[unimolecular rate theory on PBE0-D3(BJ)] gaseous IrH(PF3)4, partial pressure 10 Pa in 100 Pa of N2 (remark: the same calculation in ωB97M-V missed its lab check on main-group rates): log₁₀ k_uni,tot (s⁻¹), upper bound for one-step decomposition at T = 200 °C = 0.6